GaAl7P8 (P-42m, #111), neutral Al-site vacancy (site 3 of 4), 64-atom cell, from the pure elements by HSE06 -> formation energy E_f 5.70 eV
Fe2Bi3SbF16 (Cm, #8) by r2SCAN -> maximum atom-resolved spin moment 3.548 μB, mixing enthalpy with respect to C2/m FeBi2F8 and C2/m FeSb2F8 9.241 meV per atom
dittmarite-type KH2MnPO5, (100) surface, 5.7 Å film by LDA+U (remark: not the ground state) -> EA 2.16 eV
YScTe (P4/nmm, #129) by BLYP -> density of states N(E) averaged over approximately E_F ± 0.2 eV 0.955 states/eV per atom
Co2ZnGe (P4/mmm, #123), (110) surface, 10.0 Å film by r2SCAN -> surface energy per unit area 1.41 J m-2
Ru3Co2Ni2 (Cm, #8), (010) surface, 6.4 Å film by PBEsol -> density of states N(E) averaged over approximately E_F ± 0.2 eV 1.562 states/eV per atom, near-E_F spin polarization -11.69 %, maximum atom-resolved spin moment 1.619 μB
ScZrCoSi2 (C2/m), (010) surface, 7.7 Å film by r2SCAN -> calculated energy gap 0.00 eV
KNaNb2O6 (Pm, #6), N replacing O (site 1 of 6), 1 in 24 by LC-ωPBE -> calculated largest gap near E_F 7.701 eV, calculated electronic gap between occupied and empty levels 7.701 eV, net spin magnetization integrated over the cell 1 μB, maximum atom-resolved spin moment 0.566 μB
Cd2Mg5ZnTe8 (Amm2, #38) by SCAN (remark: doubtful: it includes the strain energy of another functional's geometry) -> mixing enthalpy with respect to Pmm2 CdZn3Te4 and Pmm2 CdMg3Te4 5.726 meV per atom
InAl3As2Sb2 (R3m, #160), (11-20) surface, 8.5 Å film by HSE06 -> surface energy per unit area 0.58 J m-2
La4N2O (R-3m, #166), (11-20) surface, 5.4 Å film by r2SCAN -> surface energy per unit area 0.92 J m-2
Al4PAsSb2 (R3m, #160), Zn replacing Al (next to 1 As and 3 P), 1 in 16 by r2SCAN -> substitution energy 0.78 eV